We ran GAM on SnHgSr₂ in P4/mmm (ordered, space group P4/mmm, 33% unlike pairs) and found that its computed bandgap energy is 0.0 eV. When Mn₂TiTe₆ in C2/m is calculated with r2SCAN+rVV10, the net spin moment is 0.7 Bohr magnetons per atom. When Ge2SnSSe2 in C2 (C2 order with 56% unlike pairs) is calculated with HSE06, the computed bandgap energy is 0.4 eV. When TaPd2Ni in I4/mmm is calculated with HISS, the ΘD (elastic) is 384.5 K. When Ni₄PtPd₂Fe in Pm is calculated with BEEF-vdW, the net spin moment is 0.8 Bohr magnetons per atom. We ran PET-MAD-S 1.6 (machine-learned potential) on half-Heusler TiPtGe in F-43m (+0.75% uniaxial strain along [110]) and found that its strain energy Es is 0.509 meV per atom and its uniaxial stress σ (positive in tension) is 1.330 GPa. We ran SevenNet-l3i5 (machine-learned potential) on CrP₂ in P6̄m2 and found that its formation energy per atom is -0.4 eV per atom. We ran rev-vdW-DF2 on W₂SSe₂Te in P3m1 and found that its volume is 21 Å^3/atom. We ran PET-MAD-S 1.6 (machine-learned potential) on Be₂SnCdTe₄ in C2 (remark: without LO-TO splitting) and found that its maximum zone-center phonon frequency (no LO-TO splitting) is 454 1/cm. When W₂TaS₄Se₂ in P3m1 is calculated with rev-vdW-DF2, the volume is 20 Å^3/atom. When LiMgPdSn-type CoFeCrGe (+1.6% (001) biaxial strain) is calculated with PBEsol, the volume is 11 Å^3/atom. When VBr₂I in Ama2 (parallel spin alignment) is calculated with LDA, the maximum spin magnetic moment on a single atom is 1.614 Bohr magnetons. When HfTiAsSb in P3m1 (P3m1 order with 25% unlike pairs) is calculated with HSE06, the electronic density of states near the Fermi level (within about 0.4 eV) is 0.438 states/eV per atom. When ZrHf₂SiO₈ in P4̄2m is calculated with HSE12s, the photon energy at which the absorption coefficient reaches 10 μm⁻¹ is 7.202 eV, the reflectance at 589 nm is 11.28 %, the real refractive index (589 nm) is 2.011, the imaginary part of the refractive index at 589 nm is 0.000, the real refractive index (193 nm) is 2.387 and the imaginary part of the refractive index at 193 nm is 0.055. When TiTa₂VN₄ in P3m1 is calculated with r2SCAN, the computed bandgap energy is 0.0 eV. We ran SCAN+rVV10 on Ti6Bi2P in P-62m and found that its volume is 18 Å^3/atom. We ran PBEsol+DMFT on Cu₆MnTiSc₄ in P3̄m1 and found that its computed bandgap energy is 0.0 eV. We ran PBEsol on Pb₃Ge₆C in R3m and found that its formation energy per atom is 0.4 eV per atom. When Mn₂Cl₂BrI in R3m is calculated with HSE06, the computed bandgap energy is 2.9 eV. When SnAu₂MgSe₄ in I4̄ is calculated with HSE06, the volume is 27 Å^3/atom. When In₃Rh₂Fe in P4/mmm is calculated with PBEsol (remark: not the ground state), the second-order elastic constant C13 is 120.1 GPa, the second-order elastic constant C33 is 149.6 GPa, the second-order elastic constant C44 is 82.31 GPa, the maximum spin magnetic moment on a single atom is 2.205 Bohr magnetons and the isotropic Poisson ratio (VRH) is 0.340. When Co3PtNi2 in I41/amd (+1.2% biaxial strain in the (001) plane) is calculated with r2SCAN, the net spin moment is 1.3 Bohr magnetons per atom. We ran PBEsol on InLi₂Ce in P4/mmm and found that its formation energy per atom is 0.0 eV per atom. We ran SevenNet-0 (machine-learned potential) on Ag₂Ni₄MoTi in P4̄m2 and found that its volume is 14 Å^3/atom.